Formula & Symmetry & System & Functional & Remark & Result & measured \\
\hline
vacancy-ordered double perovskite Cs2PtBr6 (110) & - & 11.3 Å thick & BLYP & doubtful: it includes the strain energy of another functional's geometry & γ_surf 0.0 J m⁻² & - \\
alpha-SnO & P4/nmm & - & LDA (VWN) & - & theoretical energy gap 0.2 eV & band gap 0.7 eV \\
ordered AlP0.75As0.25 & R3m, rhombohedral & - & DFT-PBE & - & conduction-band effective mass 0.33 mₑ & - \\
GaP (110) & - & 9.6 Å thick & DFT (LDA) & - & theoretical energy gap 0.8 eV & bulk GaP (F-43m): band gap 2.24 eV (300 K) \\
ZrSnS4 & P2/m, monoclinic & - & PBE+D2 & - & theoretical energy gap 0.0 eV & - \\
zircon-type CaCrO4 (110) & - & 10.4 Å thick & MS2 & doubtful: it includes the strain energy of another functional's geometry & γ_surf 0.5 J m⁻² & - \\
TiSn3Se8 & P-3m1 & Bi substituting for Sn (site 2 of 2), 1 in 9 & r²SCAN+rVV10 & - & theoretical highest occupied to lowest unoccupied eigenvalue gap 0.000 eV & - \\
BeAgGaS3 & P-1 & neutral Ga vacancy, 36-atom cell, from the pure elements & DFT-PBE & doubtful: it includes the strain energy of another functional's geometry & formation energy E_f 2.9 eV & - \\
AlBSb2 & R3m, rhombohedral & neutral vacancy on the Al sublattice (VAl), 28-site supercell, all Δμ = 0 relative to the elemental phases & DFT-PBE & doubtful: it includes the strain energy of another functional's geometry & formation energy E_f 0.5 eV & - \\
SrCa3Al6O13 & R3m, rhombohedral & - & DFT-PBEsol & - & heat of formation -3.1 eV per atom & - \\
stishovite (SiO2) & - & (100) surface, 12.6 Å thick & DFT-PBEsol & - & γ_surf 1.3 J m⁻² & SiO2 (amorphous): mean surface energy 0.26 J/m² (296 K, total surface energy, anhydrous, heat of solution) \\
InVP2I2 & P-6m2 & - & PBE+D3(BJ) & - & DOS within ~0.4 eV of EF 0.506 states/eV per atom & - \\
Hf3Se5S & - & As dopant on a S site (AsS) in a sheet, site fraction 1/4 & DFT-r2SCAN & - & lattice constant a 6.468 Å; thickness between the outermost atoms 3.199 Å; average distance from the dopant site to its 3 nearest neighbors 2.626 Å; areal strain based on area per atom -0.526 % & - \\
HfTe2 & P-3m1, trigonal & neutral vacancy on the Hf sublattice (VHf), 27-atom supercell & DFT-r2SCAN & - & DOS within ~0.4 eV of EF 0.343 states/eV per atom & - \\
ScGaO3 & R3c, rhombohedral & neutral vacancy on the Sc sublattice (VSc), 40-site supercell, all Δμ = 0 relative to the elemental phases & PET-OMat-S (machine-learned potential) & - & formation energy E_f 13.0 eV & - \\
PdNi & R-3m, rhombohedral & - & DFT (LDA) & - & DOS within ~0.2 eV of EF 1.649 states/eV per atom; mean Fermi velocity ⟨vF⟩ 2.845 10⁵ m/s; spin polarization near the Fermi level -76.49 %; largest on-site spin moment 0.794 μ_B & - \\